{"formula": "ordered Al₀.₂₅Ga₀.₇₅As", "sg": "Pm-3m, cubic", "case": "As(Al) (q = 0) center, 32-atom simulation cell", "xc": "GGA-PBE", "density of electronic states g(E) within roughly 0.4 eV on either side of the Fermi level [states/eV per atom]": 0.489}
{"formula": "AlB₄Zr", "sg": "Pmmm, orthorhombic", "case": "V(Zr) (q = 0) center, 24-atom simulation cell", "xc": "GGA-PBE", "density of electronic states g(E) within roughly 0.4 eV on either side of the Fermi level [states/eV per atom]": 0.178}
{"formula": "NbSi₄TaTi₂", "sg": "Pmmm, orthorhombic", "case": "Al(Si) center (site 2 of 2), site fraction 1/16", "xc": "GGA-PBEsol", "density of electronic states g(E) within roughly 0.4 eV on either side of the Fermi level [states/eV per atom]": 0.524}
{"formula": "S₄SnTa", "case": "2D slab", "xc": "WC", "density of electronic states g(E) within roughly 0.4 eV on either side of the Fermi level [states/eV per atom]": 0.327}